At the DFT-PBEsol level, NaLaSe2 (P-3m1) shows a static permittivity of 16.1. According to DFT-r2SCAN, Ba4Si2SeS7 (P1) has a static permittivity of 13.3. According to DFT-r2SCAN, elpasolite-type NaK2GaF6 has a static permittivity of 7.1. According to DFT-PBEsol, Ba2MgS2I2 (I4/mmm) has a static permittivity of 12.0. At the DFT-PBEsol level, SrCu2SiS3Se (P1) (-0.8% biaxial strain in the (001) plane) shows a static permittivity of 12.7. According to DFT-PBEsol, SiO2 (Ibam) (-1.2% uniaxial deformation along [100]) has a static permittivity of 4.6. Experiment gives unstrained SiO2 (amorphous, fused quartz) a static permittivity of 3.9 (at 1 MHz). At the DFT-PBEsol level, Ba2HfS4 (I4/mmm) (remark: doubtful) shows a static permittivity of 42.3. At the DFT-PBEsol level, Mg2BeZnSe4 (I-42m) shows a static permittivity of 8.5.